First-principles data

compound; symmetry; functional; result
LaTa2O5N; P2_1, No. 4; r2SCAN meta-GGA; "mean Bader charge (La) 2.21 e; mean Bader charge (Ta) 2.92 e; mean Bader charge (O) -1.30 e; mean Bader charge (N) -1.54 e"
potassium calcium bismuth chloride KCa2BiCl8; P2/m, No. 10; r2SCAN+rVV10; "mean Bader charge (K) 0.85 e; mean Bader charge (Ca) 1.61 e; mean Bader charge (Bi) 1.80 e; mean Bader charge (Cl) -0.73 e"
sodium tin antimonide NaSnSb; P6_3mc, No. 186; r2SCAN+rVV10; "mean Bader charge (Na) 0.83 e; mean Bader charge (Sn) -0.06 e; mean Bader charge (Sb) -0.78 e"
ZnAl4 intermetallic; I4/m, No. 87; r2SCAN meta-GGA; "mean Bader charge (Zn) -0.56 e; mean Bader charge (Al) 0.14 e"
Zr3Ni4 intermetallic; R-3, No. 148; r2SCAN meta-GGA; "mean Bader charge (Zr) 1.51 e; mean Bader charge (Ni) -1.13 e"
cesium manganese neptunium sulfide Cs2MnNp2S6; C2/m, No. 12; r2SCAN+rVV10; "mean Bader charge (Cs) 0.82 e; mean Bader charge (Mn) 1.30 e; mean Bader charge (Np) 2.05 e; mean Bader charge (S) -1.17 e"
Nb2WAu intermetallic; Cmmm, No. 65; r2SCAN meta-GGA; "mean Bader charge (Nb) 0.63 e; mean Bader charge (W) -0.44 e; mean Bader charge (Au) -0.81 e"
MgCrAu6 intermetallic; P4/mmm, No. 123; r2SCAN meta-GGA; "mean Bader charge (Mg) 1.65 e; mean Bader charge (Cr) 0.99 e; mean Bader charge (Au) -0.44 e"
scandium titanium silicide ScTiSi2; Amm2, No. 38; r2SCAN meta-GGA; "mean Bader charge (Sc) 1.45 e; mean Bader charge (Ti) 1.24 e; mean Bader charge (Si) -1.34 e"
Cs2PoBr6; Fm-3m, No. 225; r2SCAN+rVV10; "mean Bader charge (Cs) 0.86 e; mean Bader charge (Po) 1.64 e; mean Bader charge (Br) -0.56 e"
C22H10F6; P2_1/c, No. 14; r2SCAN+rVV10; "mean Bader charge (C) 0.15 e; mean Bader charge (H) 0.07 e; mean Bader charge (F) -0.67 e"
C7H6ClN5; P2_1/c, No. 14; r2SCAN+rVV10; "mean Bader charge (C) 0.30 e; mean Bader charge (H) 0.23 e; mean Bader charge (N) -0.64 e; mean Bader charge (Cl) -0.23 e"